Simulation summary

crystal & symmetry & case & theory & remark & result \\
\hline
Au7Ag3 & C2/m & - & PET-OMat-S (machine-learned potential) & - & shear modulus (Hill average) 19.27 GPa; Young's modulus (Hill average) 54.86 GPa; Poisson's ratio (Hill average) 0.424 \\
Pd$_4$Ni$_5$ & I4/mmm & - & PBEsol & - & density of states within about 0.4 eV of the Fermi level 1.441 states/eV per atom; spin polarisation near the Fermi level -60.60 %; largest spin moment on one atom 0.836 μB \\
(11-20)-oriented RbLi2InCl6 surface & R-3, #148 & 12.7-Å-thick slab & r2SCAN & - & electron affinity 3.70 eV \\
InGaSe2 & Pmma & sheet, 1 layer & r2SCAN+D4 & - & electron affinity 3.99 eV \\
IrF4 & Fdd2 & (010) surface, 16.7 Å film & PBEsol & - & surface energy 0.61 J/m2 \\
scheelite-type lutetium orthovanadate(101) surface & I4$_1$/a & t$_{film}$ = 13.5 Å & r2SCAN & - & ionization energy 6.35 eV \\
VRh & - & slab model of the (001) surface, thickness t ≈ 13 Å (ordered-cell indices) & PBEsol & - & density of states within about 0.2 eV of the Fermi level 0.986 states/eV per atom \\
Nb$_2$Cu$_3$Al(10-10) surface & P6$_3$/mmc & t$_{film}$ = 12.8 Å & PBEsol & - & calculated band gap 0.00 eV \\
In3GaP3Sb & Amm2 & - & LDA & - & volume 25.5 Å³/atom \\
MoNi$_2$(001) surface & Cmcm & t$_{film}$ = 6.2 Å & WC & - & density of states within about 0.2 eV of the Fermi level 0.849 states/eV per atom \\
CaY2Pd & P4/mmm & - & MACE-MPA-0 (machine-learned potential) & without LO-TO splitting & top optical phonon 124 cm-1 \\
RaBr$_4$ & P-1 & - & PBEsol & - & volume 34.0 Å³/atom \\
La$_2$PdPtGa$_4$Al$_8$ & I4/mmm & - & PET-MAD-S 1.6 (machine-learned potential) & - & volume 18.8 Å³/atom \\
Pb2HfZr5O14 & Pm & - & HSE06 & doubtful: it includes the strain energy of another functional's geometry & energy of mixing from PbZr3O7 and PbHf3O7 in the P21/m structure 0.771 meV/atom \\
Ti2PtNi2 & P4/mbm & (100) surface, 13.4 Å film & HISS & - & work function 4.00 eV \\
CaPb$_4$S$_5$ & I4/m & neutral S monovacancy ($\mathrm{V_{S}}$) (next to 2 Ca and 4 Pb), 40-site supercell, all Δμ = 0 relative to the elemental phases & vdW-DF3-opt1 & doubtful: it includes the strain energy of another functional's geometry & defect formation energy 3.12 eV \\
Zr$_6$NO$_2$(001) surface & Pnnm & t$_{film}$ = 4.9 Å & HSE06 & - & calculated band gap 0.00 eV \\
K3CrH6 & Fm-3m & (110) surface, 5.9 Å film & r2SCAN & - & calculated band gap 2.63 eV \\
NaLiC$_2$N$_2$ & Pmc2$_1$ & - & r2SCAN & doubtful & mean electron mass 2.73 m_e \\
LiBaInCl$_6$(11-20) surface & P312 & t$_{film}$ = 9.9 Å & r2SCAN & - & surface energy 0.28 J/m2 \\
TiNb5Ta2C6 & Amm2 & - & HSE06 & - & volume 12.2 Å³/atom \\
K$_2$NaInBr$_4$ & P2/m & - & DD-r2SCANH & - & calculated widest gap near the Fermi level 5.030 eV; calculated gap between filled and empty levels 5.030 eV \\
LaNi$_2$SbN & Cmcm & - & HSE03 & - & density of states within about 0.4 eV of the Fermi level 0.440 states/eV per atom \\
TiW$_2$Mo$_4$Al & R-3m & - & r2SCAN+rVV10+SOC & - & density of states within about 0.4 eV of the Fermi level 0.746 states/eV per atom \\